DFT results

wurtzite AlN in P63mc, Zr atom occupying an Al lattice site next to a Zn atom occupying an Al lattice site, ground-state structure at each charge state q by r2SCAN (remark: not checked against measurements) -> lowest of the three principal elastic dipole components, charge -1, Fermi level pinned to the VBM (positive = lattice dilation) 4.8 eV, intermediate principal double-force moment of the defect (elastic dipole, positive = expansive), charge -1, Fermi level at the top of the valence band 23.8 eV, most positive principal value of the elastic dipole tensor for charge state -1, Fermi level pinned at the VBM (positive for an expansive defect) 25.6 eV
bixbyite In2O3, Zn atom occupying an In lattice site next to a Zn atom occupying an In lattice site, ground-state structure at each charge state q by DD-r2SCAN (remark: the pair may not be bound; not checked against measurements) -> lowest of the three principal elastic dipole components, charge -2, Fermi level pinned to the VBM (positive = lattice dilation) -7.1 eV, intermediate principal double-force moment of the defect (elastic dipole, positive = expansive), charge -2, Fermi level at the top of the valence band -6.4 eV, most positive principal value of the elastic dipole tensor for charge state -2, Fermi level pinned at the VBM (positive for an expansive defect) -5.5 eV
monoclinic ZrO2 in P21/c, C on O's site next to Ge on Zr's site, in its lowest form at each charge by DD-r2SCAN (remark: not checked against measurements) -> lowest of the three principal elastic dipole components, charge +4, Fermi level pinned to the VBM (positive = lattice dilation) -5.5 eV, intermediate principal double-force moment of the defect (elastic dipole, positive = expansive), charge +4, Fermi level at the top of the valence band 10.4 eV, most positive principal value of the elastic dipole tensor for charge state +4, Fermi level pinned at the VBM (positive for an expansive defect) 20.3 eV
beta-Ga2O3 in C2/m, Mg on Ga's site next to S on O's site, in its lowest form at each charge by HSE06 (remark: not checked against measurements) -> lowest of the three principal elastic dipole components, charge +1, Fermi level pinned to the VBM (positive = lattice dilation) 5.9 eV, intermediate principal double-force moment of the defect (elastic dipole, positive = expansive), charge +1, Fermi level at the top of the valence band 17.5 eV, most positive principal value of the elastic dipole tensor for charge state +1, Fermi level pinned at the VBM (positive for an expansive defect) 21.5 eV